Computed values

Task: estimate the binary-encounter-Bethe (BEB) theory on G0W0 levels//ωB97X-D3(BJ) result for gaseous ZrOCl (name: chlorooxozirconium) (remark: not checked against measurements).
Answer: σ_ion (total, electron impact, 50 eV) 10.1 Å², σ_ion (total, electron impact, 70 eV) 10.5 Å², σ_ion (total, electron impact, 100 eV) 10.1 Å², σ_ion (total, electron impact, 200 eV) 7.99 Å², σ_ion (total, electron impact, 500 eV) 4.69 Å² and σ_ion (total, electron impact, 1000 eV) 2.84 Å²

Q: What does binary-encounter-Bethe (BEB) theory on G0W0 levels//ωB97X-D3(BJ) give for gaseous Ir(Me-amd)(CO) (name: carbonyl(N,N'-dimethylacetamidinato)iridium) (remark: not checked against measurements)?
A: The σ_ion (total, electron impact, 50 eV) is 26.1 Å², the σ_ion (total, electron impact, 70 eV) is 27.4 Å², the σ_ion (total, electron impact, 100 eV) is 26.6 Å², the σ_ion (total, electron impact, 200 eV) is 21.3 Å², the σ_ion (total, electron impact, 500 eV) is 12.6 Å² and the σ_ion (total, electron impact, 1000 eV) is 7.66 Å².

Task: estimate the binary-encounter-Bethe (BEB) theory on G0W0 levels//ωB97X-D3(BJ) result for gaseous Ir(OAc) (name: (acetato)iridium) (remark: not checked against measurements; a ground state's spin is unsure).
Answer: σ_ion (total, electron impact, 50 eV) 15.1 Å², σ_ion (total, electron impact, 70 eV) 16.0 Å², σ_ion (total, electron impact, 100 eV) 15.7 Å², σ_ion (total, electron impact, 200 eV) 12.8 Å², σ_ion (total, electron impact, 500 eV) 7.72 Å² and σ_ion (total, electron impact, 1000 eV) 4.73 Å²

Task: estimate the binary-encounter-Bethe (BEB) theory on Hartree-Fock orbitals with an ωB97M-V threshold result for gaseous P(iPr)3 (name: triisopropylphosphine) (remark: not checked against measurements).
Answer: σ_ion (total, electron impact, 50 eV) 26.4 Å², σ_ion (total, electron impact, 70 eV) 27.8 Å², σ_ion (total, electron impact, 100 eV) 26.9 Å², σ_ion (total, electron impact, 200 eV) 21.1 Å², σ_ion (total, electron impact, 500 eV) 12.2 Å² and σ_ion (total, electron impact, 1000 eV) 7.37 Å²

Q: What does binary-encounter-Bethe (BEB) theory on G0W0 levels//ωB97X-D3(BJ) give for gaseous W(PF3)2 (name: bis(trifluorophosphine)tungsten) (remark: not checked against measurements)?
A: The σ_ion (total, electron impact, 50 eV) is 17.3 Å², the σ_ion (total, electron impact, 70 eV) is 18.9 Å², the σ_ion (total, electron impact, 100 eV) is 19.2 Å², the σ_ion (total, electron impact, 200 eV) is 16.4 Å², the σ_ion (total, electron impact, 500 eV) is 10.3 Å² and the σ_ion (total, electron impact, 1000 eV) is 6.43 Å².

Task: estimate the binary-encounter-Bethe (BEB) theory on G0W0 levels//ωB97X-D3(BJ) result for gaseous IrCp(vtms)(CO) (name: carbonyl(cyclopentadienyl)(vinyltrimethylsilane)iridium) (remark: not checked against measurements).
Answer: σ_ion (total, electron impact, 50 eV) 39.6 Å², σ_ion (total, electron impact, 70 eV) 41.4 Å², σ_ion (total, electron impact, 100 eV) 39.9 Å², σ_ion (total, electron impact, 200 eV) 31.4 Å², σ_ion (total, electron impact, 500 eV) 18.3 Å² and σ_ion (total, electron impact, 1000 eV) 11.1 Å²

Task: estimate the binary-encounter-Bethe (BEB) theory on G0W0 levels//ωB97X-D3(BJ) result for gaseous ReO (name: rhenium monoxide) (remark: not checked against measurements; a ground state's spin is unsure; lacks the spin-orbit correction).
Answer: σ_ion (total, electron impact, 50 eV) 7.56 Å², σ_ion (total, electron impact, 70 eV) 7.79 Å², σ_ion (total, electron impact, 100 eV) 7.52 Å², σ_ion (total, electron impact, 200 eV) 6.02 Å², σ_ion (total, electron impact, 500 eV) 3.59 Å² and σ_ion (total, electron impact, 1000 eV) 2.19 Å²

Task: estimate the binary-encounter-Bethe (BEB) theory on G0W0 levels//ωB97X-D3(BJ) result for gaseous AlEtCl (name: chloro(ethyl)aluminium) (remark: not checked against measurements).
Answer: σ_ion (total, electron impact, 50 eV) 12.8 Å², σ_ion (total, electron impact, 70 eV) 13.0 Å², σ_ion (total, electron impact, 100 eV) 12.3 Å², σ_ion (total, electron impact, 200 eV) 9.31 Å², σ_ion (total, electron impact, 500 eV) 5.26 Å² and σ_ion (total, electron impact, 1000 eV) 3.14 Å²

Task: estimate the binary-encounter-Bethe (BEB) theory on G0W0 levels//ωB97X-D3(BJ) result for gaseous Ru(cod)(CO)3 (name: tricarbonyl(1,5-cyclooctadiene)ruthenium) (remark: not checked against measurements).
Answer: σ_ion (total, electron impact, 50 eV) 34.5 Å², σ_ion (total, electron impact, 70 eV) 36.8 Å², σ_ion (total, electron impact, 100 eV) 36.2 Å², σ_ion (total, electron impact, 200 eV) 29.2 Å², σ_ion (total, electron impact, 500 eV) 17.4 Å² and σ_ion (total, electron impact, 1000 eV) 10.6 Å²

Q: What does binary-encounter-Bethe (BEB) theory on G0W0 levels//ωB97X-D3(BJ) give for gaseous TiCl(OH) (name: chloro(hydroxo)titanium) (remark: not checked against measurements)?
A: The σ_ion (total, electron impact, 50 eV) is 9.31 Å², the σ_ion (total, electron impact, 70 eV) is 9.80 Å², the σ_ion (total, electron impact, 100 eV) is 9.58 Å², the σ_ion (total, electron impact, 200 eV) is 7.72 Å², the σ_ion (total, electron impact, 500 eV) is 4.61 Å² and the σ_ion (total, electron impact, 1000 eV) is 2.82 Å².

Task: estimate the binary-encounter-Bethe (BEB) theory on G0W0 levels//ωB97X-D3(BJ) result for gaseous Mo(O)Et (name: ethyloxomolybdenum) (remark: not checked against measurements).
Answer: σ_ion (total, electron impact, 50 eV) 12.9 Å², σ_ion (total, electron impact, 70 eV) 13.5 Å², σ_ion (total, electron impact, 100 eV) 13.2 Å², σ_ion (total, electron impact, 200 eV) 10.5 Å², σ_ion (total, electron impact, 500 eV) 6.24 Å² and σ_ion (total, electron impact, 1000 eV) 3.79 Å²

Task: estimate the binary-encounter-Bethe (BEB) theory on G0W0 levels//ωB97X-D3(BJ) result for gaseous SnMe3(NMe2) (name: (dimethylamido)trimethyltin) (remark: not checked against measurements).
Answer: σ_ion (total, electron impact, 50 eV) 22.0 Å², σ_ion (total, electron impact, 70 eV) 22.9 Å², σ_ion (total, electron impact, 100 eV) 21.9 Å², σ_ion (total, electron impact, 200 eV) 17.0 Å², σ_ion (total, electron impact, 500 eV) 9.75 Å² and σ_ion (total, electron impact, 1000 eV) 5.86 Å²

Q: What does binary-encounter-Bethe (BEB) theory on G0W0 levels//ωB97X-D3(BJ) give for gaseous Cr(CO)4(NMe3) (name: tetracarbonyl(trimethylamine)chromium) (remark: not checked against measurements)?
A: The σ_ion (total, electron impact, 50 eV) is 25.5 Å², the σ_ion (total, electron impact, 70 eV) is 27.9 Å², the σ_ion (total, electron impact, 100 eV) is 28.1 Å², the σ_ion (total, electron impact, 200 eV) is 23.6 Å², the σ_ion (total, electron impact, 500 eV) is 14.5 Å² and the σ_ion (total, electron impact, 1000 eV) is 8.95 Å².

Task: estimate the binary-encounter-Bethe (BEB) theory on G0W0 levels//ωB97X-D3(BJ) result for gaseous Rh(C2H4)2 (name: bis(ethylene)rhodium) (remark: not checked against measurements).
Answer: σ_ion (total, electron impact, 50 eV) 19.7 Å², σ_ion (total, electron impact, 70 eV) 20.4 Å², σ_ion (total, electron impact, 100 eV) 19.7 Å², σ_ion (total, electron impact, 200 eV) 15.6 Å², σ_ion (total, electron impact, 500 eV) 9.13 Å² and σ_ion (total, electron impact, 1000 eV) 5.53 Å²

Task: estimate the binary-encounter-Bethe (BEB) theory on G0W0 levels//ωB97X-D3(BJ) result for gaseous Co(CO)2(NO)(PH3) (name: dicarbonyl(nitrosyl)(phosphine)cobalt) (remark: not checked against measurements; spin-contaminated).
Answer: σ_ion (total, electron impact, 50 eV) 15.9 Å², σ_ion (total, electron impact, 70 eV) 17.5 Å², σ_ion (total, electron impact, 100 eV) 17.8 Å², σ_ion (total, electron impact, 200 eV) 15.4 Å², σ_ion (total, electron impact, 500 eV) 9.83 Å² and σ_ion (total, electron impact, 1000 eV) 6.18 Å²

Q: What does binary-encounter-Bethe (BEB) theory on G0W0 levels//ωB97X-D3(BJ) give for gaseous TiCpH2 (name: (cyclopentadienyl)dihydridotitanium) (remark: not checked against measurements)?
A: The σ_ion (total, electron impact, 50 eV) is 16.0 Å², the σ_ion (total, electron impact, 70 eV) is 16.7 Å², the σ_ion (total, electron impact, 100 eV) is 16.1 Å², the σ_ion (total, electron impact, 200 eV) is 12.7 Å², the σ_ion (total, electron impact, 500 eV) is 7.47 Å² and the σ_ion (total, electron impact, 1000 eV) is 4.53 Å².

Task: estimate the binary-encounter-Bethe (BEB) theory on G0W0 levels//ωB97X-D3(BJ) result for gaseous HfF2(NH2) (name: amidodifluorohafnium) (remark: not checked against measurements).
Answer: σ_ion (total, electron impact, 50 eV) 8.67 Å², σ_ion (total, electron impact, 70 eV) 9.47 Å², σ_ion (total, electron impact, 100 eV) 9.56 Å², σ_ion (total, electron impact, 200 eV) 8.11 Å², σ_ion (total, electron impact, 500 eV) 5.05 Å² and σ_ion (total, electron impact, 1000 eV) 3.14 Å²